DFT results

Calculations on monoclinic Sr2UCu2S5 in #12 with DFT (PBEsol) yield a cell parameter a of 12.89 angstrom, a b of 3.902 angstrom, a lattice parameter c of 9.166 angstrom, a D_calc of 5.636 g/cm^3, an average nearest-neighbour interatomic distance of 2.454 angstrom and a ∠(a, c) of the conventional cell of 116.4 degrees.

Calculations on orthorhombic SrNiSn2Pb in #44 with DFT (PBEsol) yield a density of states N(E) averaged over approximately EF ± 0.4 eV of 0.375 states/eV per atom and a formation energy referenced to the I4mm phases of SrNiPb3 and SrNiSn3 of 9.929 meV/atom.

Calculations on HfTi2V2N5 in I4/mmm with WC (remark: doubtful: it includes the strain energy of another functional's geometry) yield an E_form of -1.82 eV per atom.

With SevenNet-l3i5 (machine-learned potential), we obtain for orthorhombic Ba2Mg2AsPO in #63 an E_form of -1.39 eV per atom.

Calculations on hexagonal Mn5Ir in #189 with DFT (PBEsol) yield a C33 of 625.4 GPa, a C44 of 171.9 GPa, a νH of 0.276, a polycrystalline longitudinal sound velocity of 6.869 km s⁻¹, a polycrystalline transverse sound velocity of 3.820 km s⁻¹ and a θD from elastic constants of 570.1 K.

Calculations on a neutral interstitial helium atom (He_i) in monoclinic RbAgInCl6 in #5 (27-atom cell) with HSE06 hybrid DFT (remark: doubtful: the average over energy may be far from the value at the Fermi level itself, and can even change the other way) yield a density of states N(E) averaged over approximately EF ± 0.4 eV of 0.296 states/eV per atom.

With OFR2, we obtain for a (110)-oriented surface of cubic RhZnSn in #216 (10.7 Å film) a vacuum work function of 4.37 eV.

Calculations on a (100)-oriented surface of monoclinic Cs2HfCl4Br2 in #12 (12.7 Å film) with r2SCAN meta-GGA yield a surface energy of 0.12 J m⁻².

Calculations on Mn substituting for Ti in TiNbGe in P4/nmm (1 in 8) with r2SCAN+rVV10 yield a density of states N(E) averaged over approximately EF ± 0.4 eV of 0.631 states/eV per atom.

With HSE06 hybrid DFT, we obtain for Ni substituting for Nb in D022 NbAl3 in I4/mmm (1 in 9) a density of states N(E) averaged over approximately EF ± 0.4 eV of 0.125 states/eV per atom.

With HSE03, we obtain for an yttrium atom occupying an americium lattice site (Y_Am) in a sheet of americium oxybromide (AmOBr) (12.5% Y) a net magnetic moment of the simulation cell (spin only) of 42 μ_B and a largest local magnetic moment (spin contribution) of 5.356 μ_B.

With DFT (PBEsol), we obtain for hexagonal Ta2Co3Sn in #194 a C33 of 399.9 GPa, a C44 of 64.63 GPa, a νH of 0.335, a polycrystalline longitudinal sound velocity of 5.152 km s⁻¹, a polycrystalline transverse sound velocity of 2.569 km s⁻¹ and a θD from elastic constants of 357.6 K.

With r2SCAN meta-GGA, we obtain for a silicon atom occupying a germanium lattice site (Si_Ge) in orthorhombic Ba5Ge2Bi in #69 (1 in 8) a substitution energy E_sub of 0.51 eV.

Calculations on a calcium atom occupying a cadmium lattice site (Ca_Cd) in cinnabar-type cadmium telluride (16.7% Ca) with HLE17 yield a calculated widest gap in the density of states around EF of 0.974 eV and a calculated HOMO-LUMO gap of 0.974 eV. Measurements on undoped CdTe (phase not stated) find a band gap of 1.5 eV (rounded value).

With HSE12, we obtain for orthorhombic ScNiSn in #62 a calculated bandgap energy of 0.00 eV.

Calculations on a neutral selenium-on-cadmium antisite (Se_Cd) (site 1 of 2) in tetragonal Cd3SnSe4 in #123 (32-atom cell, from the pure elements) with HSE06 hybrid DFT (remark: doubtful: it includes the strain energy of another functional's geometry) yield a defect formation energy of 2.12 eV.